Calculated properties

- InGaZnO₄ in P2/m, vacancy–Sn complex (VO–SnGa), Ga and Zn ordered in rows, charge +1, on the O site with 2 Ga at 1.88 to 2.15 Å and 2 Zn at 1.97 Å, atom: Zn with 4 O at 1.96 to 2.23 Å, 2.0 Å from the defect: PBEsol ΔSCF on r2SCAN geometries (remark: such values missed their lab check, which had only other elements) EB(Zn 2p) − EB(Zn 2p, perfect crystal) 0.73 eV
- a-Al₂O₃ on a-In₃GaZn₂O₈, Zn atom (bonded to 4 O at 1.93 to 2.01 Å; 7.3 Å into the amorphous In3GaZn2O8 from the interface) in a stack: HSE06 ΔSCF (remark: atoms' shifts narrowly missed their lab check; one small model of the interface) zinc 2p binding energy minus its average over the interior of the amorphous In₃GaZn₂O₈ layer -0.12 eV
- amorphous mixed oxide of indium, gallium and zinc in the atomic proportions 1:3:6, Zn atom (with a share of the trapped electrons; neighbours O at 1.92, 2.17 and 2.19 Å; nearest metal Ga at 2.45 Å; 1.56 Å from the defect) at an O vacancy (charge 0; the missing O was bonded to 1 Ga and 2 Zn; nearest metals Zn at 1.6 Å, Ga at 1.6 Å, Zn at 2.2 Å, Zn at 2.6 Å and Ga at 3.3 Å): LAK ΔSCF on r2SCAN geometries (remark: not checked against measurements; a learned potential made the glass) Zn 2p chemical shift in binding energy, referenced to the average of all Zn sites in the defect-free film 0.25 eV
- amorphous Ga-Zn mixed oxide with a molar Ga-to-Zn ratio of 1:5, Zn atom (with a share of the trapped electrons; neighbours O at 1.95 and 1.96 Å; H at 2.00 Å; nearest metal Zn at 2.46 Å; 1.44 Å from the defect) at an O vacancy holding one H (charge -1; as H on metal; the missing O was bonded to 4 Zn; nearest metals Zn at 1.4 Å, Zn at 1.6 Å, Zn at 1.8 Å, Zn at 2.2 Å and Zn at 3.6 Å): LAK ΔSCF on r2SCAN geometries (remark: not checked against measurements; a learned potential made the glass; metals trap two of the electrons, and in HSE06 such forms are almost never as stable as charge +1; without the cell's charged background, about 0.2 eV higher per unit of positive charge) Zn 2p chemical shift in binding energy, referenced to the average of all Zn sites in the defect-free film 0.23 eV
- amorphous mixed oxide of indium, gallium and zinc in the atomic proportions 2:2:1, Zn atom (neighbours O at 1.89, 1.95, 1.98 and 2.22 Å; nearest metal In at 3.14 Å), quenched structure 2, no defects: HSE06 ΔSCF on r2SCAN geometries (remark: not checked against measurements; a learned potential made the glass) Zn 2p chemical shift in binding energy, referenced to the average of all Zn sites in the defect-free film -0.18 eV
- amorphous In-Ga-Zn oxide (In:Ga:Zn = 1:1:2), Zn atom (neighbours O at 2.03, 2.08, 2.18 and 2.20 Å; H at 1.68 Å; nearest metal Zn at 2.94 Å; 1.68 Å from the defect) at interstitial H (charge -1; as H on metal; nearest metals Zn at 1.7 Å, In at 2.1 Å, Zn at 2.3 Å, Ga at 2.6 Å and In at 3.2 Å): r2SCAN ΔSCF (remark: not checked against measurements; a learned potential made the glass; usually not the lowest form at this charge; without the cell's charged background, about 0.2 eV higher per unit of positive charge) Zn 2p chemical shift in binding energy, referenced to the average of all Zn sites in the defect-free film -0.24 eV
- amorphous In-Ga-Zn oxide (In:Ga:Zn = 5:1:6), Zn atom (neighbours O at 1.87, 1.97 and 2.03 Å; H at 1.63 Å; nearest metal Zn at 2.60 Å; 1.63 Å from the defect) at an O vacancy holding one H (charge -1; as H on metal; the missing O was bonded to 2 In and 2 Zn; nearest metals Zn at 2.0 Å, Zn at 2.1 Å, In at 2.1 Å, In at 2.3 Å and In at 3.7 Å): LAK ΔSCF on r2SCAN geometries (remark: not checked against measurements; a learned potential made the glass; metals trap two of the electrons, and in HSE06 such forms are almost never as stable as charge +1; includes a lasting rearrangement of the glass; without the cell's charged background, about 0.2 eV higher per unit of positive charge) Zn 2p chemical shift in binding energy, referenced to the average of all Zn sites in the defect-free film 0.11 eV
- Si, Zn–Sn complex (ZnSi–SnSi), charge -2, atom: Zn with 3 Si at 2.31 to 2.32 Å and 1 Sn at 2.52 Å, part of the defect: PBEsol ΔSCF on r2SCAN geometries (remark: such values missed their lab check, which had only other elements; one k-point can split like atoms by about 0.3 eV) Zn 2p binding energy minus that of zinc substituting for silicon in charge state -2 0.04 eV
- amorphous In-Ga-Zn oxide (In:Ga:Zn = 2:1:3), Zn atom (neighbours O at 1.87, 2.06 and 2.09 Å; H at 1.61 Å; nearest metal Zn at 2.70 Å; 1.61 Å from the defect) at interstitial H (charge -1; as H on metal; nearest metals Zn at 1.6 Å, Zn at 1.9 Å, Zn at 2.1 Å, Zn at 2.3 Å and Zn at 3.0 Å): r2SCAN ΔSCF (remark: not checked against measurements; a learned potential made the glass; usually not the lowest form at this charge; without the cell's charged background, about 0.2 eV higher per unit of positive charge) Zn 2p chemical shift in binding energy, referenced to the average of all Zn sites in the defect-free film -0.07 eV
- amorphous mixed oxide of indium, gallium and zinc in the atomic proportions 3:1:2, Zn atom (with a share of the trapped electrons; neighbours O at 1.95, 2.03 and 2.06 Å; nearest metal Ga at 2.42 Å; 1.85 Å from the defect) at an O vacancy (charge 0; the missing O was bonded to 1 In, 1 Ga and 2 Zn; nearest metals Ga at 1.8 Å, Zn at 1.9 Å, Zn at 2.4 Å, In at 2.5 Å and In at 3.4 Å): LAK ΔSCF on r2SCAN geometries (remark: not checked against measurements; a learned potential made the glass) Zn 2p chemical shift in binding energy, referenced to the average of all Zn sites in the defect-free film -0.06 eV
- ZnO, Ga replacing Zn (GaZn), charge +1, atom: Zn with 4 O at 1.95 to 2.03 Å, 3.3 Å from the defect: HSE06 ΔSCF on r2SCAN geometries (remark: such values missed their lab check, which had only other elements) EB(Zn 2p) − EB(Zn 2p, perfect crystal) 0.56 eV
- amorphous mixed oxide of indium, gallium and zinc in the atomic proportions 2:1:2, Zn atom (neighbours O at 1.93, 1.95, 1.95 and 2.05 Å; nearest metal Zn at 2.78 Å), quenched structure 4, no defects: r2SCAN ΔSCF (remark: not checked against measurements; a learned potential made the glass) Zn 2p chemical shift in binding energy, referenced to the average of all Zn sites in the defect-free film 0.09 eV
- amorphous In-Zn mixed oxide with a molar In-to-Zn ratio of 1:1, Zn atom (neighbours O at 1.93, 1.97 and 2.20 Å; H at 1.59 Å; nearest metal Zn at 2.78 Å; 1.59 Å from the defect) at an O vacancy holding one H (charge -1; as H on metal; the missing O was bonded to 2 In and 1 Zn; nearest metals In at 1.6 Å, In at 1.8 Å, Zn at 2.3 Å, In at 3.2 Å and In at 3.3 Å): r2SCAN ΔSCF (remark: not checked against measurements; a learned potential made the glass; the structure isn't a minimum in HSE06; it may ionize in a larger cell; metals trap two of the electrons, and in HSE06 such forms are almost never as stable as charge +1; without the cell's charged background, about 0.2 eV higher per unit of positive charge) Zn 2p chemical shift in binding energy, referenced to the average of all Zn sites in the defect-free film 0.35 eV
- amorphous In-Zn mixed oxide with a molar In-to-Zn ratio of 1:5, Zn atom (neighbours O at 1.95, 1.99 and 2.01 Å; H at 1.63 Å; nearest metal Zn at 2.81 Å; 1.63 Å from the defect) at an O vacancy holding one H (charge -1; as H on metal; the missing O was bonded to 4 Zn; nearest metals Zn at 1.8 Å, Zn at 1.9 Å, Zn at 2.2 Å, Zn at 2.8 Å and Zn at 3.4 Å): r2SCAN ΔSCF (remark: not checked against measurements; a learned potential made the glass; it may ionize in a larger cell; metals trap two of the electrons, and in HSE06 such forms are almost never as stable as charge +1; without the cell's charged background, about 0.2 eV higher per unit of positive charge) Zn 2p chemical shift in binding energy, referenced to the average of all Zn sites in the defect-free film -0.11 eV
- amorphous In-Zn oxide (In:Zn = 1:3), Zn atom (neighbours O at 1.95, 1.98 and 1.99 Å; H at 1.64 Å; nearest metal Zn at 2.77 Å; 1.64 Å from the defect) at an O vacancy holding two H (charge 0; as two H on metals; the missing O was bonded to 1 In and 3 Zn; nearest metals Zn at 1.9 Å, Zn at 2.1 Å, Zn at 2.2 Å, In at 2.3 Å and Zn at 3.0 Å): r2SCAN ΔSCF (remark: not checked against measurements; a learned potential made the glass) Zn 2p chemical shift in binding energy, referenced to the average of all Zn sites in the defect-free film -0.01 eV
- amorphous Ga-Zn mixed oxide with a molar Ga-to-Zn ratio of 1:1, Zn atom (neighbours O at 1.92, 1.94 and 2.14 Å; H at 1.68 Å; nearest metal Zn at 3.05 Å; 1.68 Å from the defect) at an O vacancy holding one H (charge +1; as H on metal; the missing O was bonded to 2 Ga and 2 Zn; nearest metals Zn at 1.8 Å, Zn at 2.0 Å, Ga at 2.5 Å, Zn at 3.0 Å and Ga at 3.0 Å): HSE06 ΔSCF on r2SCAN geometries (remark: not checked against measurements; a learned potential made the glass; without the cell's charged background, about 0.2 eV higher per unit of positive charge) Zn 2p chemical shift in binding energy, referenced to the average of all Zn sites in the defect-free film 0.05 eV
- amorphous Al2O3 on amorphous InGaZn4O7, Zn atom (bonded to 3 O at 1.98 to 2.12 Å and 1 C at 2.00 Å; bonded to the added C; 3.6 Å into the amorphous InGaZn4O7 from the interface) at C on O's site with added H (charge -1; 1.6 Å into the amorphous InGaZn4O7 from the interface) in a stack: PBEsol ΔSCF on HSE06 geometries (remark: atoms' shifts narrowly missed their lab check; one small model of the interface; a lower structure may be missing) Zn 2p XPS peak shift toward higher binding energy from the average position inside the amorphous InGaZn₄O₇ before the defect is introduced -0.58 eV, ΔE_init(Zn 2p) relative to the mean binding energy inside defect-free a-InGaZn₄O₇ -0.18 eV, screening contribution to the Zn 2p binding-energy shift with respect to the average inside the a-InGaZn₄O₇ without the defect -0.40 eV
- amorphous Al2O3 on amorphous InGa3Zn2O8, Zn atom (bonded to 3 O at 1.87 to 1.98 Å; 3.3 Å into the amorphous InGa3Zn2O8 from the interface) in a stack: HSE06 ΔSCF (remark: atoms' shifts narrowly missed their lab check; one small model of the interface) zinc 2p binding energy minus its average over the interior of the amorphous InGa₃Zn₂O₈ layer 0.01 eV
- amorphous mixed oxide of indium, gallium and zinc in the atomic proportions 2:1:1, Zn atom (neighbours O at 1.87, 2.06, 2.20 and 2.20 Å; H at 1.90 Å; nearest metal Ga at 2.85 Å; 1.9 Å from the defect) at an O vacancy holding two H (charge 0; as two H on metals; the missing O was bonded to 2 In and 2 Zn; nearest metals Zn at 2.0 Å, In at 2.1 Å, In at 2.2 Å, Zn at 2.5 Å and Zn at 3.4 Å): r2SCAN ΔSCF (remark: not checked against measurements; a learned potential made the glass) Zn 2p chemical shift in binding energy, referenced to the average of all Zn sites in the defect-free film 0.54 eV
- amorphous mixed oxide of indium, gallium and zinc in the atomic proportions 1:1:4, Zn atom (neighbours O at 1.91, 1.91 and 1.99 Å; nearest metal Zn at 2.91 Å; 3.92 Å from the defect) at an O vacancy (charge +2; the missing O was bonded to 2 In, 1 Ga and 1 Zn; nearest metals In at 1.9 Å, Zn at 2.0 Å, Ga at 2.4 Å, In at 2.6 Å and Zn at 3.2 Å): LAK ΔSCF on r2SCAN geometries (remark: not checked against measurements; a learned potential made the glass; without the cell's charged background, about 0.2 eV higher per unit of positive charge) Zn 2p chemical shift in binding energy, referenced to the average of all Zn sites in the defect-free film 0.74 eV
- zinc-blende SiGe in F-43m, interstitial Zn, an ordered alloy, charge 0, atom: Zn with 4 Si at 2.47 Å and 6 Ge at 2.82 to 2.84 Å, part of the defect: PBEsol ΔSCF on r2SCAN geometries (remark: such values missed their lab check, which had only other elements; one k-point can split like atoms by about 0.3 eV) Zn 2p binding energy minus that of zinc substituting for silicon in charge state -2 1.30 eV
- amorphous In-Ga-Zn oxide (In:Ga:Zn = 1:3:2), Zn atom (neighbours O at 1.86, 1.93 and 1.95 Å; nearest metal Ga at 2.91 Å; 3.51 Å from the defect) at interstitial H (charge +1; as a hydroxyl; nearest metals Ga at 2.4 Å, Ga at 2.5 Å, Ga at 2.5 Å, Ga at 2.7 Å and In at 3.2 Å): HSE06 ΔSCF on r2SCAN geometries (remark: not checked against measurements; a learned potential made the glass; without the cell's charged background, about 0.2 eV higher per unit of positive charge) Zn 2p chemical shift in binding energy, referenced to the average of all Zn sites in the defect-free film 0.86 eV
- amorphous InGaZnO₄ capped with amorphous SiO₂ (model no. 2), Zn atom (bonded to 4 O at 1.94 to 2.19 Å; 5.4 Å into the amorphous InGaZnO4 from the interface) in a stack: HSE06 ΔSCF (remark: atoms' shifts narrowly missed their lab check; one small model of the interface) zinc 2p binding energy minus its average over the interior of the amorphous InGaZnO₄ layer 0.70 eV
- amorphous In-Zn oxide (In:Zn = 5:1), Zn atom (neighbours O at 1.87, 1.95, 2.01 and 2.08 Å; nearest metal In at 2.97 Å), defect-free, quenched sample 2: LAK ΔSCF on r2SCAN geometries (remark: not checked against measurements; a learned potential made the glass) Zn 2p chemical shift in binding energy, referenced to the average of all Zn sites in the defect-free film -0.31 eV
- amorphous In-Zn mixed oxide with a molar In-to-Zn ratio of 2:1, Zn atom (neighbours O at 1.94, 1.95 and 1.97 Å; H at 1.78 Å; nearest metal Zn at 2.97 Å; 1.78 Å from the defect) at an O vacancy holding two H (charge 0; as two H on metals; the missing O was bonded to 2 In and 2 Zn; nearest metals In at 2.1 Å, Zn at 2.2 Å, Zn at 2.3 Å, In at 2.3 Å and Zn at 3.3 Å): HSE06 ΔSCF on r2SCAN geometries (remark: not checked against measurements; a learned potential made the glass) Zn 2p chemical shift in binding energy, referenced to the average of all Zn sites in the defect-free film 0.11 eV
- amorphous Ga-Zn mixed oxide with a molar Ga-to-Zn ratio of 2:1, Zn atom (neighbours O at 1.91, 1.92, 2.01 and 2.04 Å; nearest metal Zn at 2.73 Å; 3.79 Å from the defect) at interstitial H (charge +1; as a hydroxyl; nearest metals Ga at 2.4 Å, Ga at 2.5 Å, Zn at 2.8 Å, Zn at 2.9 Å and Zn at 3.3 Å): r2SCAN ΔSCF (remark: not checked against measurements; a learned potential made the glass; includes a lasting rearrangement of the glass; without the cell's charged background, about 0.2 eV higher per unit of positive charge) Zn 2p chemical shift in binding energy, referenced to the average of all Zn sites in the defect-free film -0.06 eV